AgAs15 (P-1, #2) by r2SCAN+rVV10 → mh* (DOS) 0.79 m_e, NV (300 K) 1.8e+19 cm^-3, energy separation between the two highest valence bands 0.24 eV
C9H10NO12Pr (P-1, #2) by r2SCAN+rVV10 → mh* (DOS) 13 m_e, NV (300 K) 1.1e+21 cm^-3, energy separation between the two highest valence bands 0.00 eV
KB5O6(OH)4·2H2O (Aea2) by r2SCAN+rVV10 → mh* (DOS) 7.8 m_e, NV (300 K) 5.5e+20 cm^-3, energy separation between the two highest valence bands 0.00 eV
Na2Zn3(SeO3)4·2H2O (C2/c, #15) by r2SCAN+rVV10 → mh* (DOS) 7.0 m_e, NV (300 K) 4.7e+20 cm^-3, energy separation between the two highest valence bands 0.00 eV
PtSO4 (Cc) by r2SCAN+rVV10 → mh* (DOS) 17 m_e, NV (300 K) 1.7e+21 cm^-3, energy separation between the two highest valence bands 0.00 eV
ZrSeSBr2 (P-1) by r2SCAN+rVV10 → mh* (DOS) 2.9 m_e, NV (300 K) 1.2e+20 cm^-3, energy separation between the two highest valence bands 0.47 eV
HoICl2 (C2/m, #12) by r2SCAN+rVV10 → mh* (DOS) 11 m_e, NV (300 K) 9.7e+20 cm^-3, energy separation between the two highest valence bands 0.02 eV
BiSe2 (C2/m, #12) by r2SCAN+rVV10 → mh* (DOS) 0.66 m_e, NV (300 K) 1.3e+19 cm^-3, energy separation between the two highest valence bands 0.10 eV
Cu5MnBr12 (C2/m) by r2SCAN+U+rVV10 → mh* (DOS) 6.6 m_e, NV (300 K) 4.3e+20 cm^-3, valence-band separation Ev1 − Ev2 within the VBM spin channel 0.01 eV
NpCl2F2 (P-1) by r2SCAN+rVV10 → mh* (DOS) 7.6 m_e, NV (300 K) 5.2e+20 cm^-3, valence-band separation Ev1 − Ev2 within the VBM spin channel 0.08 eV
Au2SeCl2 (P-1, #2) by r2SCAN+rVV10 → mh* (DOS) 0.99 m_e, NV (300 K) 2.5e+19 cm^-3, energy separation between the two highest valence bands 0.04 eV
C7H8O9PbS (P-1) by r2SCAN+rVV10 → mh* (DOS) 10 m_e, NV (300 K) 8.3e+20 cm^-3, energy separation between the two highest valence bands 0.03 eV